With DFT-r2SCAN, we obtain for NiGeTe (P213) a total magnetic moment per atom of 0.00 μB/atom.

Calculations on CrRhF6 (R-3) with r2SCAN+U yield a total magnetic moment per atom of 0.38 μB/atom.

Calculations on CaTa2O6 (Pmn2_1) with r2SCANh yield a total magnetic moment per atom of 0.00 μB/atom.

With r2SCAN+rVV10, we obtain for InSbSe (P3m1) a total magnetic moment per atom of 0.00 μB/atom.